{"compound": "4H-SiC", "space_group": "P6₃mc", "system": "vacancy–S defect pair (V_{Si}–S_{C}), 4H polytype, charge -1, spin 1/2, on the hexagonal site of C and the quasi-cubic site of Si, about C1 symmetry, nucleus: S with 3 Si at 2.16 to 2.18 Å, part of the defect, 3.02 Å from the atom with the most spin", "method": "hybrid DFT (HSE06)", "remark": "the isotropic part lacks core polarization", "³³S hfcc a_iso [MHz]": 7.99, "³³S axial hyperfine coupling constant b (where A∥ = a + 2b) [MHz]": 1.71}
{"compound": "GaAs", "system": "S–Ga defect pair (S_{As}–Ga_{As}), charge +1, spin 1, about Cs symmetry, nucleus: S with 4 Ga at 2.44 to 2.50 Å, part of the defect, 4.03 Å from the atom with the most spin", "method": "DD-PBE0 on HSE06 geometries", "remark": "the ground state is unsure; the isotropic part lacks core polarization", "³³S hfcc a_iso [MHz]": -0.64, "³³S axial hyperfine coupling constant b (where A∥ = a + 2b) [MHz]": 0.25}
{"compound": "Si", "system": "S–Pt defect pair (S_{Si}–Pt_{Si}), charge 0, spin 1, about C3v symmetry, nucleus: S with 3 Si at 2.32 Å and 1 Pt at 2.42 Å, part of the defect, 2.42 Å from the atom with the most spin", "method": "r2SCAN on HSE06 geometries", "remark": "the ground state is unsure; sensitive to the k-mesh; rough, as it's sensitive to the k-mesh; the isotropic part lacks core polarization", "³³S hfcc a_iso [MHz]": -4.30, "³³S axial hyperfine coupling constant b (where A∥ = a + 2b) [MHz]": -0.64}